Au2 Ba1 Ca1 Ga2 in P-3m1, trigonal by r²SCAN -> daylight transmittance of a 10 nm film 27 %, hyperbolic spectral bandwidth Δ(ħω) 0.01 eV, mean imaginary part of the interband dielectric function from 800 to 2500 nm 18
C34H18O2 in C2, monoclinic by HSE -> calculated smallest direct gap 2.60 eV, calculated electronic band gap E_g with SOC included 2.45 eV